compound  space group  system  method  remark  result
Mg2GeO4  Fd-3m  uniaxial strain ∥ [001]: +3%, transverse dimensions constant  PET-OMAD-S (machine-learned potential)  -  lowest optical phonon frequency at Γ (imaginary shown as negative) 166.3 cm^-1
Ca2H2BrI  P4mm  -  RPA@r2SCAN  -  ΔH_f -1.5 eV/atom
Co3NiSi8  Pm-3m  (110) in-plane biaxial strain of +1.5%  HISS  -  atomic volume 12 A^3/atom
BaSrS2O6  R-3  -  DFT (r2SCAN)  -  ΔH_f -2.3 eV/atom
CuAl  Pm-3m  +2.4% biaxial strain in the (001) plane, other dimensions held  PET-OMat-S (machine-learned potential)  without LO-TO splitting  ω_max(Γ) 220 cm^-1
TaPt  P4/nmm  -  PET-OMAD-S (machine-learned potential)  -  isotropic shear modulus μ (Hill approximation) 78.93 GPa; Hill Young's modulus E_H 213.6 GPa; elastic constant C11 302.4 GPa; elastic constant C12 272.2 GPa; elastic constant C13 166.4 GPa; elastic constant C33 365.8 GPa
NbRu2Al  Fm-3m  +0.8% uniaxial strain along [001]  r2SCAN+SOC  -  density of states N(E) averaged over approximately E_F ± 0.2 eV 0.044 states/eV per atom; ΔE vs. the undeformed cell 1.030 meV atom⁻¹; σ_uniaxial (tensile > 0) 2.818 GPa
Sn2Si2CGe3  Amm2  uniaxial strain ∥ [001]: -3%  DFT (r2SCAN)  -  lowest optical phonon frequency at Γ (imaginary shown as negative) 51.34 cm^-1